Calculations on the bcc Mo(110) / Pnma Ru2Si(010) junction (layers listed bottom to top, 11:2 commensurate supercell, up to 0.4% strain, close-packed directions misaligned by 6° between successive crystals) with PBEsol (remark: the same calculation in r2SCAN missed its lab check; an idealized interface) yield a W_ad (Ru2Si on Mo) of 4.81 J/m2. With B2GP-PLYP-D3(BJ)//ωB97X-D3(BJ), we obtain for gaseous ReO3(NH2) (name: amidotrioxorhenium) (remark: not checked against measurements; spin-contaminated) a vertical ionization energy of 11.26 eV. Calculations on a Zn atom (with a share of the trapped electrons; neighbours O at 2.07, 2.12 and 2.16 Å; nearest metal Ga at 2.61 Å; 1.68 Å from the defect) at an O vacancy holding one H (charge -1; as H on metal; the missing O was bonded to 2 Ga and 1 Zn; nearest metals Ga at 1.6 Å, Zn at 1.7 Å, Ga at 2.1 Å, Ga at 3.1 Å and Zn at 3.5 Å) in a-InGaZnO4 (cooling rate 3 K/ps) with LAK ΔSCF on r2SCAN geometries (remark: not checked against measurements; a learned potential made the glass; it may ionize in a larger cell; metals trap two of the electrons, and in HSE06 such forms are almost never as stable as charge +1; without the cell's charged background, about 0.2 eV higher per unit of positive charge) yield an E_B(Zn 2p) − ⟨E_B(Zn 2p, defect-free film)⟩ of 0.06 eV. With PBEsol on r2SCAN+rVV10 geometries, we obtain for a short-circuited Pt(111)/HfO2(001)/Pt(111) capacitor with a polar Pca2_1 film (film: 8 cation layers, single domain, electrodes: FCC Pt strained to film, interfaces: abrupt, polarization reference: cubic fluorite) (remark: not checked against measurements; the electrode is strained by up to 6.2%; an electrode reconstructed) an E_z in the film (+z along the out-of-plane polarization) of 1.4 MV/cm. Calculations on wurtzite AlN doped with 4.17% B on the cation sites ((0001) thin film, +3% epitaxial strain, one Al46B2N48 SQS supercell, lowest unconstrained path found for ferroelectric switching of 48 f.u.) with PBEsol (remark: not checked against measurements) yield a ferroelectric switching barrier of 72.3 meV per formula unit. Calculations on a freestanding (100)-oriented antipolar Pbca ZrO2 thin film with a thickness of 4 cation layers (10.1 x 5.3 x 5.1 Å reference cell for hkl, uncovered surfaces) with r2SCAN+rVV10 (remark: this method missed its lab check) yield a (d_1,2 − d_bulk)/d_bulk for cation planes numbered from the surface (mean over both sides of the slab) of -2.3 % and a (d_2,3 − d_bulk)/d_bulk for cation planes numbered from the surface (mean over both sides of the slab) of 0.4 %. With r2SCAN+rVV10//rev-vdW-DF2, we obtain for AlH(CH3)Br* → Al(CH3)Br* + H* on the Al-terminated Al3Ta(110) surface (remark: this method puts whole depositions too far uphill) a reaction energy with each species adsorbed separately of 0.70 eV. With ωB97X-D3(BJ), we obtain for the entrance-channel complex of the gas-phase Pt(CH3)2 + SiH2Cl2 → PtH(SiHCl2)(CH3)2 oxidative addition (singlet state) a Si-H bond length (bond that breaks during the reaction) of 1.48 Å, a Si-H MBO (bond broken on reaction) of 0.93, a r(Pt–Si) for the bond made in the reaction of 2.41 Å, a Mayer bond order of the Pt–Si bond formed in the reaction of 0.58, a r(Pt–H) for the bond made in the reaction of 2.96 Å and a Mayer bond order of the Pt–H bond formed in the reaction of 0.00. Calculations on Br on Se's site in 2H-MoSe2 (P63/mmc) with HSE06 (remark: this method missed its lab check) yield a highest stable charge state of 1 e. With RPBE on rescaled r2SCAN geometries, we obtain for a free-standing 0.52 nm thick (100) film of NbAs (I41md) (3 atomic layers, 300 K, current along [010]) (remark: not checked against measurements; very sensitive to the Fermi level) a Sharvin conductance per unit width with E_F shifted by -0.2 eV of 3.79 G₀/nm, a Sharvin conductance per unit width with E_F shifted by -0.1 eV of 3.43 G₀/nm, a Sharvin conductance per unit width with E_F shifted by +0.1 eV of 2.40 G₀/nm and a Sharvin conductance per unit width with E_F shifted by +0.2 eV of 2.83 G₀/nm. With r2SCAN, we obtain for an In atom (bonded to 5 O; 3.91 Å from the defect) at an O vacancy (charge 0; the missing O was bonded to 1 In, 1 Ga and 2 Zn; nearest metals Zn at 1.5 Å, Ga at 1.7 Å, In at 1.9 Å, Zn at 2.6 Å and Zn at 3.6 Å) in a-In–Ga–Zn–O with cation ratio In:Ga:Zn = 2:1:2 (remark: such values missed their lab check, which had only other elements; a learned potential made the glass) a ¹¹⁵In quadrupole coupling C_Q (eQV_zz/h) of -238 MHz and a quadrupolar asymmetry parameter η_Q of 0.58. Calculations on the reaction Si(CH3)(OC(CF3)(CHC(CF3)(O)))* → hfac* + SiCH3* on Cu(111) (hfac: hexafluoroacetylacetonate) with rev-vdW-DF2 yield a d_TS(Si-O), breaking bond of 2.56 Å, a magnitude of the imaginary vibrational wavenumber at the saddle point, slab kept rigid of 68 cm-1, a net QTAIM charge on the adsorbate in the transition state of -0.30 e and a ZPE correction to the forward barrier of 0.02 eV. With ωB97M-V/C-PCM//B3LYP-D4 with no outer waters, we obtain for the reaction [Co(C3H4N2)(H2O)5]²⁺ + C3H4N2 ⇌ [Co(C3H4N2)2(H2O)4]²⁺ + H2O in aqueous solution (ligand, in any protonation state: pyrazole) (remark: the same calculation in ωB97M-V/SMD missed its lab check) a binding constant expressed as log10 K at 25 °C of 3.2. With LC-ωPBE-D3(BJ)/SMD//B3LYP-D4 with no outer waters, we obtain for the aqueous conversion of [Ce(H3SiO4)(H2O)7]²⁺ (dodecahedral, doublet, ligand bound by 1 O, protonated at O ×3) to [Ce(H3SiO4)(H2O)6]²⁺ (capped trigonal prismatic, doublet, ligand bound by 1 O, protonated at O ×3) (balanced by liquid water; ligand, in any protonation state: silicate) (remark: not checked against measurements) a standard free energy change ΔG° at 25 °C of 0.4 kJ mol⁻¹. With RPBE on rescaled r2SCAN geometries, we obtain for an unsupported 1.19-nm-thick nanosheet with (101) faces, made of WSi2 (No. 139) (12 atomic layers thick, Si surface and W subsurface layers on each side, 0.99 Å apart before relaxation) (remark: this method missed its lab check on elements' work functions) an electron work function of 4.94 eV. Calculations on the gas-phase reaction Rh(hfac)3 → Rh(hfac)2 + hfac (hfac: hexafluoroacetylacetonato) with a collision-limit estimate on PBE0-D3(BJ) (remark: not checked against measurements) yield a log10 k_∞ (s⁻¹), upper bound, 200 °C of -10.0, a log10 k_∞ (s⁻¹), upper bound, 300 °C of -4.3 and a log10 k_∞ (s⁻¹), upper bound, 400 °C of -0.3.